DFT results

compound, symmetry, method, result
La4As2TeSe, P2/m, r2SCAN+rVV10, unscreened free-electron (Drude) plasma energy 3.71 eV; minimum unscreened plasma energy over polarizations 3.50 eV; lowest-energy plasmon 1.41 eV; width of the transparency window above the plasmon 0.44 eV; solar absorptivity of the opaque material 61 %; fraction of daylight transmitted by a 10-nm-thick film 63 %
Ti2Ni2Pd, P4/mbm, DFT (r2SCAN), reflectance at a wavelength of 450 nm 56 %; reflectance at a wavelength of 550 nm 51 %; reflectance at a wavelength of 633 nm 49 %; reflectance at a wavelength of 650 nm 48 %
BiCuF6, Fm-3m, DFT (r2SCAN), NN Cu–F separation 1.90 Å; NN Bi–F separation 2.21 Å
CsGaSnS4, P21/m, r2SCAN+rVV10, avg. Bader vol. (Cs) 38.6 Å³; avg. Bader vol. (Ga) 12.4 Å³; avg. Bader vol. (Sn) 18.2 Å³; avg. Bader vol. (S) 33.4 Å³
SrYCuTe3, Cmcm, r2SCAN+rVV10, energy offset between the first and second valence bands 0.00 eV
Hf, R-3m, DFT (r2SCAN), g(E_F) 0.87 per eV per atom
Ba5Ru2O10, P63/mmc, DFT (r2SCAN), ratio of bulk modulus to shear modulus 2.43; longitudinal speed of sound 4.67 km s⁻¹; transverse speed of sound 2.41 km s⁻¹; Debye-averaged speed of sound 2.70 km s⁻¹; Debye temperature (Θ_D) 317 K; minimum lattice thermal conductivity 0.82 W/m-K
MgRuSbO6, P42nm, DFT (r2SCAN), average spin moment per Ru atom including induced moments 3 Bohr magnetons
CsRbNpBr6, P-31c, r2SCAN+rVV10 shifted to the HSE06 gap, direct absorption edge (α = 1 μm⁻¹) 3.01 eV; calculated onset–gap separation (E_onset − E_gap) 0.06 eV; direct absorption edge (α = 10 μm⁻¹) 4.49 eV; direct absorption coefficient at 589 nm 0.00 per μm; ideal solar conversion efficiency of a 0.5 micron thick PV cell without phonon-assisted absorption 3.2 %
Fe2Pt, P63/mmc, DFT (r2SCAN), real part of the dielectric function at 633 nm 2.0; Im(ε) at 633 nm 25
Fr2BiCuCl6, Fm-3m, r2SCAN+rVV10, energy offset between the first and second valence bands 0.24 eV
Nb5Sn, Cmmm, DFT (r2SCAN), g(E_F) 0.82 per eV per atom